r2SCAN on r2SCAN+rVV10 geometries predicts that the adsorbed product of the step O-H* + InMe3 → O-InMe2* + CH4 on GaN(0001) with 75% OH and 25% H2O on the top-layer Ga sites (at a coverage of 0.95/nm²) (remark: the slab has an unscreened polarization field; the surface is metastable, as it has a lower form; the product may have lower forms) has a ΔE_vac relative to the adsorbate-free surface of -0.07 eV.